DFT results

rhombohedral La3SnO6 (space group R-3); r2SCAN; ρ_calc: 5.99 g/cm3; energy relative to competing phases: 104 meV atom⁻¹; cohesive energy Ec: 6.34 eV/atom
Cu3AsTe4 (space group I-42m); r2SCAN; ρ_calc: 6.08 g/cm3; energy relative to competing phases: 7 meV atom⁻¹; cohesive energy Ec: 3.02 eV/atom; electronic density of states at the Fermi level N(EF): 0.29 per eV per atom
rhombohedral La4ON2 (space group R-3m); r2SCAN+rVV10; elongation of the crystal's equilibrium form: 1; flatness of the Wulff construction: 1.38; fraction of the Wulff shape covered by the predominant {hkl} family: 40 %; mean specific surface energy of the Wulff polyhedron: 0.85 J/m2; E_f of a 5 nm nanoparticle: -1.685 eV/atom; sphericity of the equilibrium crystal shape: 0.90
monoclinic Ho2MgTiO6 (space group P2_1/c); r2SCAN (remark: 4f levels left out); calculated band gap: 3.77 eV
tetragonal CaMg4Hg3Si8P16 (space group I-4); r2SCANh; calculated band gap: 2.18 eV
monoclinic Sr2TaN3 (space group C2/c), neutral vacant Ta site (Va(Ta)), Ta-rich limit; r2SCAN; formation energy: 7.12 eV
orthorhombic ordered Mg0.25Cd0.75S (space group Pmn2_1); HSE06; calculated min. direct gap: 2.74 eV; calculated fundamental gap including spin–orbit effects: 2.72 eV; ρ_calc: 4.11 g/cm3; energy relative to competing phases: 4 meV atom⁻¹
orthorhombic Tb3Pt4Ga4 (space group Immm), neutral vacant Tb site (Va(Tb)), Tb-rich limit; r2SCAN; formation energy: 3.29 eV
orthorhombic La3Mn4Sn4 (space group Immm); r2SCAN; formation energy from the elements: -0.56 eV/atom
NiPSe3 (space group C2/m); r2SCAN+rVV10; modulus of elasticity in shear: 22 GPa; modulus of elasticity: 55 GPa
tetragonal TmCoSi (space group P4/nmm); r2SCAN; ρ_calc: 8.55 g/cm3; energy relative to competing phases: -30 meV atom⁻¹; electronic density of states at the Fermi level N(EF): 0.50 per eV per atom
chalcopyrite copper gallium telluride (space group I-42d); the study of doping limits (r2SCAN, against HSE06's band edges); n-type pinning energy below the CBM: 0.62 eV; EF − EV at the p-type doping limit: -0.37 eV; doping limit (lesser of n-type and p-type): -0.37 eV
rhombohedral ordered MgTe0.5Se0.5 (space group R3m), O interstitial (O(i)); the study of a defect (r2SCAN+rVV10, against HSE06's band edges, with one trapped carrier's self-interaction removed); mid-gap defect formation energy in the most favourable chemical-potential limit: 1.82 eV; interstitial E_f at EF = Eg/2 (elemental chemical potential): -2.26 eV
orthorhombic Zn2GaO2N (space group Cmc2_1); NEVPT2; position of the ⁴A_2(⁴F) → ⁴T_1(⁴F) band of Co²⁺: 0.871 eV; d–d excitation energy to the ⁴T_1(P) state of Co(II): 2.42 eV
orthorhombic Bi2GeO5 (space group Cmc2_1); r2SCAN+rVV10; flatness of the Wulff construction: 1.03
hexagonal ScHf36Si17C18 (space group P-6m2); r2SCAN; ρ_calc: 10.62 g/cm3; energy relative to competing phases: 140 meV atom⁻¹; cohesive energy Ec: 7.07 eV/atom; electronic density of states at the Fermi level N(EF): 0.36 per eV per atom
orthorhombic Bi3GaO6(110) (space group Cmc2_1), sites: 1; RPA, on RPBE's structures; H adsorption energy (RPA): 0.28 eV
monoclinic Hf5NbC5 (space group C2/m); r2SCAN; atomic volume: 13.3 A^3/atom
defect chalcopyrite cadmium gallium telluride(102) (space group I-4); r2SCAN+rVV10; surface energy γ: 0.50 J/m2
La2W3O12 (space group C2/c), (11-1) surface; r2SCAN; surface energy γ: 0.53 J/m2
Sr16Co7SnTe8O48 (space group P-1); r2SCAN+U; atomic volume: 12.9 A^3/atom
hexagonal Ba3Bi2MgO9 (space group P6_3/mmc); r2SCAN+rVV10; ρ_calc: 7.32 g/cm3; energy relative to competing phases: 37 meV atom⁻¹; cohesive energy Ec: 4.84 eV/atom
cubic ordered In0.125Ga0.875Sb (space group F-43m), Ga self-interstitial (Ga(i)); a hydrogen-like model (on r2SCAN+rVV10's band mass) (remark: a hydrogen-like estimate); depth of the defect donor level below the conduction band edge (DD-RSH-CAM functional): 0.00 eV; min(ET − EV, EC − ET) for the deepest defect level in DD-RSH-CAM: 0.00 eV
orthorhombic Y3TaN4 (space group Cmmm); r2SCAN; modulus of elasticity in shear: 151 GPa; modulus of elasticity: 366 GPa